DFT results

Compound & Symmetry & Functional & Result \\
\hline
Pd$_8$Pt$_2$Te & No. 12 & r²SCAN & bulk modulus B 186 GPa \\
Lu$_3$TaO$_7$ & No. 62 & r²SCAN & zz component of the Ta electric-field-gradient tensor in its principal axis system 20.6 ×10²¹ V/m²; asymmetry parameter η of the Ta EFG tensor 0.30; abs(C$_Q$) for Ta 1579 MHz; highest ν$_{NQR}$(Ta) 335 MHz \\
C$_{13}$H$_{13}$ClO$_5$ & No. 5 & r2SCAN+rVV10 & volume per atom 9.5 Å³ per atom \\
MnInTiTe$_3$ & No. 11 & r2SCAN+rVV10 & separation of the two highest valence bands in the VBM spin channel 0.05 eV \\
NaPdInF$_6$ & No. 163 & r²SCAN & abs(C$_Q$) for In 104 MHz; highest ν$_{NQR}$(In) 17.3 MHz; zz component of the F electric-field-gradient tensor in its principal axis system -8.40 ×10²¹ V/m²; asymmetry parameter η of the F EFG tensor 0.51 \\
C$_2$H$_4$N$_8$O$_2$Zn & No. 15 & r2SCAN+rVV10 & elastic modulus c$_{11}$ 52.3 GPa; elastic modulus c$_{12}$ 42.4 GPa; elastic modulus c$_{13}$ 38.8 GPa; elastic modulus c$_{22}$ 76.1 GPa; elastic modulus c$_{23}$ 40.6 GPa; elastic modulus c$_{33}$ 60.9 GPa \\
Rb$_2$GeSe$_3$ & No. 2 & r2SCAN+rVV10 & minimum Ge–Se interatomic distance 2.30 Å; minimum Rb–Se interatomic distance 3.38 Å \\
LaScIrO$_6$ & No. 163 & HSE & calculated electronic band gap 2.01 eV \\
LuPd$_5$P & No. 123 & HSE & calculated electronic band gap 0.00 eV \\
CaCu$_6$Ga$_6$ & No. 71 & r²SCAN & shear elastic modulus 62.4 GPa; elastic modulus (E) 157 GPa; transverse contraction ratio 0.26; calculated density 7.46 g/cm3; bulk modulus of elasticity 110 GPa; elastic anisotropy index Aᵁ 0.14 \\
ZrNiAs$_2$ & No. 129 & r²SCAN & interband contribution to ε$_2$ at 0.5 eV 59; interband contribution to ε$_2$ at 0.75 eV 61; interband contribution to ε$_2$ at 1 eV 49; interband contribution to ε$_2$ at 1.25 eV 37; interband contribution to ε$_2$ at 1.5 eV 31; interband contribution to ε$_2$ at 2 eV 24 \\
GaAl14Ge & Amm2 & r²SCAN & CIE L* 97; colour parameter a* 0.00; color parameter b* 0.00; CIELAB chroma C* 0.00 \\